Calculated properties

R-stacked bilayer of trigonal prismatic MoSe2 with the top-layer anions directly above the bottom-layer metal atoms, P_⊥ = 4 GPa, sites bottom → top, anions uppercase by HSE06 on r²SCAN+rVV10 geometries (remark: not checked against measurements) → vacuum-aligned VBM at Γ (upper-side vacuum) -5.305 eV, VBM weight on layer 1 from the bottom 46 %, VBM weight on layer 2 from the bottom 54 %, K-valley conduction band edge E_c relative to the vacuum level on the upper side -3.950 eV, contribution of layer 1 from the bottom to the conduction band minimum 100 %, contribution of layer 2 from the bottom to the conduction band minimum 0.00 %
MoS2 multilayer made of 4 monolayers ordered AbA, BaB, AcA, CaC from bottom to top, site letters run upward through the stack, cations lowercase and anions uppercase by DFT-LDA (remark: not checked against measurements) → VBM relative to the vacuum level above -5.489 eV, E_C − E_vac,top -4.648 eV
α-In2Se3 homobilayer in the AbBcA BaCcB configuration with both tetrahedrally coordinated sides at the outer surfaces, under -4% biaxial strain, stacking listed bottom to top, anions in uppercase by optB86b-vdW (remark: not checked against measurements; a layer's own planes slip at some shifts, so it may keep its form only by symmetry) → VBM relative to the vacuum level above -4.872 eV, E_C − E_vac,top -4.359 eV
5-layer stack of BN in Ab Ca Ac Ca Ab stacking, site letters run upward through the stack, cations lowercase and anions uppercase by rev-vdW-DF2 with spin-orbit coupling (remark: not checked against measurements) → vacuum-aligned VBM (upper-side vacuum as zero, at 0.93 of the Γ-to-K path) -5.908 eV, VBM weight on layer 1 from the bottom 2 %, VBM weight on layer 2 from the bottom 26 %, VBM weight on layer 3 from the bottom 44 %, VBM weight on layer 4 from the bottom 26 %, VBM weight on layer 5 from the bottom 2 %
vertical heterostructure of one MoS2 monolayer on one polar α-In2Se3-type Ga2S3 monolayer, 2×2 on √3×√3 R30°, polar layer lattice-matched by strain and polarized toward MoS2, contact on its tetrahedral side by rev-vdW-DF2 (remark: not checked against measurements) → VBM relative to the vacuum level above -5.736 eV, E_C − E_vac,top -4.409 eV
vertical heterostructure of one ZrSe2 monolayer on one polar α-In2Se3-type Ga2Se3 monolayer, 1×1 on 1×1 supercell, polar layer strained to match, polarization pointing away from ZrSe2, which sits on the sixfold-coordinated side by optB86b-vdW (remark: not checked against measurements) → VBM relative to the vacuum level above -5.719 eV, E_C − E_vac,top -5.353 eV
4-layer WSe2 with AbA BcB AbA BaB stacking, site letters run upward through the stack, cations lowercase and anions uppercase by rev-vdW-DF2 with spin-orbit coupling (remark: not checked against measurements) → vacuum-aligned VBM at Γ (upper-side vacuum) -5.024 eV, VBM weight on layer 1 from the bottom 12 %, VBM weight on layer 2 from the bottom 48 %, VBM weight on layer 3 from the bottom 34 %, VBM weight on layer 4 from the bottom 6 %, vacuum-aligned CBM at fractional position 0.56 along Γ→K (top-side vacuum reference) -4.072 eV
antiparallel bilayer of GaSe-type AlS on H-MoTe2 in AbA CbbC stacking, bottom-up stacking notation, uppercase anions, strained into a commensurate 1×1 cell by rev-vdW-DF2 (remark: not checked against measurements) → VBM relative to the vacuum level above -5.030 eV, E_C − E_vac,top -4.331 eV
WS2 multilayer made of 4 monolayers ordered AbA, BaB, AcA, CaC from bottom to top, site letters run upward through the stack, cations lowercase and anions uppercase by optB86b-vdW (remark: not checked against measurements) → VBM relative to the vacuum level above -5.382 eV, E_C − E_vac,top -4.246 eV
antiparallel bilayer of GaS on H-MoTe2 in AbA BaaB stacking, bottom-up stacking notation, uppercase anions, strained into a commensurate 1×1 cell by DFT-LDA (remark: not checked against measurements) → VBM relative to the vacuum level above -5.198 eV, E_C − E_vac,top -4.015 eV
a stack of α-In2Se3-type Ga2Se3 (fourfold side down), α-In2Se3-type Ga2Se3 (fourfold side up) and α-In2Se3-type Ga2Se3 (fourfold side down) (bottom to top) in AbBcA BcAaB AbBcA stacking, sites lettered from the bottom, anions in capitals by rev-vdW-DF2 (remark: not checked against measurements) → VBM relative to the vacuum level above -6.150 eV, E_C − E_vac,top -5.542 eV
0°-aligned ZrS2-on-GaSe heterobilayer in the AbbA CaB registry, bottom-up stacking notation, uppercase anions, strained into a commensurate 1×1 cell by rev-vdW-DF2 (remark: not checked against measurements) → VBM relative to the vacuum level above -5.992 eV, E_C − E_vac,top -5.421 eV
R-type (parallel) bilayer InSe with the stacking sequence AbbA BccB, under -4% biaxial strain, stacking listed bottom to top, anions in uppercase by optB86b-vdW (remark: not checked against measurements) → VBM relative to the vacuum level above -6.042 eV, E_C − E_vac,top -4.403 eV
stack of MoS2, WS2 and WS2 (bottom to top) in AbA BcB CbC stacking, bottom-up stacking notation, uppercase anions, strained into a commensurate 1×1 cell by rev-vdW-DF2 with spin-orbit coupling (remark: not checked against measurements) → vacuum-aligned VBM at Γ (upper-side vacuum) -5.457 eV, VBM weight on layer 1 from the bottom 14 %, VBM weight on layer 2 from the bottom 61 %, VBM weight on layer 3 from the bottom 25 %, K-valley conduction band edge E_c relative to the vacuum level on the upper side -4.463 eV, contribution of layer 1 from the bottom to the conduction band minimum 100 %
an antiparallel bilayer of SnS2 in AbC AcB stacking, under a vertical pressure of 8 GPa, sites lettered from the bottom, anions in capitals by HSE06 on r²SCAN+rVV10 geometries (remark: not checked against measurements) → vacuum-aligned VBM (upper-side vacuum as zero, at 0.38 of the Γ-to-K path) -7.033 eV, VBM weight on layer 1 from the bottom 51 %, VBM weight on layer 2 from the bottom 49 %, energy of the conduction band bottom at M with the top-side vacuum level set to zero -4.956 eV, contribution of layer 1 from the bottom to the conduction band minimum 26 %, contribution of layer 2 from the bottom to the conduction band minimum 74 %
a parallel bilayer of HfS2 on ZrS2 in AbC BcA stacking, sites lettered from the bottom, anions in capitals, strained to a common lattice by rev-vdW-DF2 with spin-orbit coupling (remark: not checked against measurements) → vacuum-aligned VBM at Γ (upper-side vacuum) -6.459 eV, VBM weight on layer 1 from the bottom 40 %, VBM weight on layer 2 from the bottom 60 %, energy of the conduction band bottom at M with the top-side vacuum level set to zero -5.556 eV, contribution of layer 1 from the bottom to the conduction band minimum 79 %, contribution of layer 2 from the bottom to the conduction band minimum 21 %